Calculated properties

Formula, Symmetry, Functional, Mean electron effective mass [m_e]
NaInGa2Br8, No. 147, r²SCAN+rVV10, 0.69
Na3YPu2S6, No. 12, r2SCAN meta-GGA, 13.00
Ba2SrTeO6, No. 148, r2SCAN meta-GGA, 0.50
CsNbO3, No. 14, r2SCAN meta-GGA, 9.50